- Cu<sub>2</sub>ZnSnTe<sub>3</sub>Se (P1): r2SCAN+rVV10 calculated band gap 0.1 eV
- Sr8Al11NbO24Se2 (P-4): DFT-HSE06 calculated band gap 1.9 eV
- Ag<sub>8</sub>In<sub>8</sub>OTe<sub>15</sub> (C2): HSEsol calculated band gap 0.7 eV
- dititanium nitride (P4/nmm): DFT-r2SCAN calculated band gap 0.0 eV
- ZnBeO<sub>2</sub> (Pna2<sub>1</sub>): an optimally tuned hybrid with spin-orbit coupling calculated band gap 6.0 eV
- Sc<sub>2</sub>AlC MAX phase, non-spin-polarized: DFT-r2SCAN calculated band gap 0.0 eV
- Cu16Cd7ZnSn8S32 (I-42m): r2SCANh calculated band gap 1.0 eV
- ZnPSeS<sub>2</sub> (C2/m): evGW0 calculated band gap 3.2 eV
- Mg<sub>3</sub>Nb<sub>6</sub>O<sub>11</sub> (P-3m1): an optimally tuned hybrid with spin-orbit coupling calculated band gap 1.1 eV
- SrCaGe (Pnma): G0W0 with spin-orbit coupling calculated band gap 1.0 eV
- SrRh<sub>3</sub>Zn<sub>2</sub> (P6/mmm): r2SCAN+rVV10 calculated band gap 0.0 eV
- AgIn<sub>2</sub>SbTe<sub>2</sub> (Cm): DFT-HSE06 calculated band gap 0.7 eV